compound & case & functional & remark & log10 of the rate constant of the reaction from the adsorbed state in s⁻¹ (250 °C) \\
\hline
amorphous SiO2 with 4.1 OH per nm² & reaction [C2H3O2]* + HfCpCl3 → Cl* + [C2H3O2]Hf(C5H5)Cl2 (HfCpCl3 = trichloro(cyclopentadienyl)hafnium) at a full inhibitor layer of acetic acid (bound by AcOH + OH* → C2H3O2* + H2O; 3.4 per nm²), less one molecule per cell,, 1.45 nm² cell, gas at 10 Pa & transition-state theory on rev-vdW-DF2//r2SCAN+rVV10 & not checked against measurements; an unconfirmed saddle; one patch of a glass that a learned potential made; the slab has a lower form; with estimated vibrations & 2.4 \\